First-principles data

Crystal	Space group	Case	Theory	Mean density of states in a window of roughly ±0.4 eV centred on E_F [states/eV per atom]
orthorhombic Ba-Au-Sn compound BaAuSn	No. 63	-	PBEsol	0.806
Ti6Ga2N	P4/mmm	-	r2SCAN-L	1.066
monoclinic niobium telluride Nb2Te3	No. 11	neutral Te vacancy (5-fold site), 30-atom cell	mBEEF	0.478
tetragonal yttrium copper silicide YCuSi	No. 129	neutral Cu vacancy, 24-atom cell	optPBE-vdW	0.398